First-principles data

Within DFT-r2SCAN, Rh4ZnZr5 [P4/mmm, #123] is found to have a resistivity times mean free path along worst axis of 22.5 ×10⁻¹⁶ Ω m².

CoFeS8Ti4 [P-1, #2] was studied in DFT-r2SCAN, where its resistivity times mean free path along worst axis equals 52.7 ×10⁻¹⁶ Ω m² and its spin polarisation of current equals -19 %.

Within DFT-r2SCAN, Ga2RhTi3 [P4/mmm, #123] is found to have a resistivity times mean free path along worst axis of 17.0 ×10⁻¹⁶ Ω m².

Within DFT-r2SCAN, tungsten tetraboride [P63/mmc, #194] is found to have a resistivity times mean free path along worst axis of 63.1 ×10⁻¹⁶ Ω m².

Al4GaMo [P6322, #182] was studied in DFT-r2SCAN, where its resistivity times mean free path along worst axis equals 30.1 ×10⁻¹⁶ Ω m².

CoIr5V4 [P4/mmm, #123] was studied in DFT-r2SCAN, where its resistivity times mean free path along worst axis equals 13.9 ×10⁻¹⁶ Ω m² and its spin polarisation of current equals 7 %.

Within DFT-r2SCAN, GaGe3Ni3 [R-3, #148] is found to have a resistivity times mean free path along worst axis of 23.1 ×10⁻¹⁶ Ω m².

Within DFT-r2SCAN, Zr6SnN [R-3] is found to have a resistivity times mean free path along worst axis of 30.9 ×10⁻¹⁶ Ω m².

Within DFT-r2SCAN, Mg9Pt2Sr [I41/amd, #141] is found to have a resistivity times mean free path along worst axis of 22.2 ×10⁻¹⁶ Ω m².

Al7Au2Ba3 [R-3m, #166] was studied in DFT-r2SCAN, where its resistivity times mean free path along worst axis equals 17.1 ×10⁻¹⁶ Ω m².

AuIn2Se [Cmc21, #36] was studied in r²SCAN+rVV10, where its resistivity times mean free path along worst axis equals 207 ×10⁻¹⁶ Ω m².

Within DFT-r2SCAN, Y2MnRu3 [P63/mmc] is found to have a resistivity times mean free path along worst axis of 32.3 ×10⁻¹⁶ Ω m² and a spin polarisation of current of 18 %.

Within DFT-r2SCAN, AgBaGa2Mg [Imm2, #44] is found to have a resistivity times mean free path along worst axis of 20.0 ×10⁻¹⁶ Ω m².

As5PY6 [C2/m, #12] was studied in DFT-r2SCAN, where its resistivity times mean free path along worst axis equals 102 ×10⁻¹⁶ Ω m².

Within DFT-r2SCAN, CrIrRh2 [P4/mmm, #123] is found to have a resistivity times mean free path along worst axis of 6.04 ×10⁻¹⁶ Ω m².

Ca2CoSi2 [C2/m, #12] was studied in DFT-r2SCAN, where its resistivity times mean free path along worst axis equals 55.9 ×10⁻¹⁶ Ω m².

BaCaPtSi3 [Fmmm, #69] was studied in DFT-r2SCAN, where its resistivity times mean free path along worst axis equals 68.5 ×10⁻¹⁶ Ω m².

Within DFT-r2SCAN, AgCaCuGe2 [I-4m2, #119] is found to have a resistivity times mean free path along worst axis of 16.7 ×10⁻¹⁶ Ω m².

MgPd6Cu5 [Immm] was studied in DFT-r2SCAN, where its resistivity times mean free path along worst axis equals 14.0 ×10⁻¹⁶ Ω m².

Al3PRu4 [Pmmm, #47] was studied in DFT-r2SCAN, where its resistivity times mean free path along worst axis equals 14.4 ×10⁻¹⁶ Ω m².

Within DFT-r2SCAN, Pd5Pt4Zn [Pmmm, #47] is found to have a resistivity times mean free path along worst axis of 17.4 ×10⁻¹⁶ Ω m² and a spin polarisation of current of 12 %.

SrRhIrGa2 [I-4m2] was studied in DFT-r2SCAN, where its resistivity times mean free path along worst axis equals 55.0 ×10⁻¹⁶ Ω m².

Within DFT-r2SCAN, NaO6OsSr2 [P21/c, #14] is found to have a resistivity times mean free path along worst axis of 647 ×10⁻¹⁶ Ω m² and a spin polarisation of current of 100 %.

Al2AuLa6 [P-62m, #189] was studied in DFT-r2SCAN, where its resistivity times mean free path along worst axis equals 31.5 ×10⁻¹⁶ Ω m² and its spin polarisation of current equals 5 %.